crystal, system, method, remark, result
wurtzite-type ZnO with lithium substituted on 8.33% and gallium on 8.33% of the cation sites, "fully relaxed, single Zn₄₀Li₄Ga₄O₄₈ SQS, single domain", HSE, not checked against measurements, "e33 piezoelectric coefficient 1.10 C m⁻²; e31 piezoelectric coefficient -0.57 C m⁻²; e15 piezoelectric coefficient -0.41 C m⁻²; effective thin-film piezoelectric coefficient e31,f -1.10 C m⁻²"
polar orthorhombic (Pca21) Hf₀.₅Zr₀.₅O₂ with Bi on 12.5% of the cation sites and compensating vacancies on 3.12% of the O sites, "at zero stress, single quasirandom Hf₁₄Zr₁₄Bi₄O₆₂ supercell without domain walls, tensor axes: 1 long axis, 3 along P (P = 0 in fluorite)", HSE, not checked against measurements, e33 piezoelectric coefficient -1.51 C m⁻²; e31 piezoelectric coefficient -2.25 C m⁻²; e32 piezoelectric coefficient -1.65 C m⁻²; e15 piezoelectric coefficient -0.49 C m⁻²; e24 piezoelectric coefficient 0.49 C m⁻²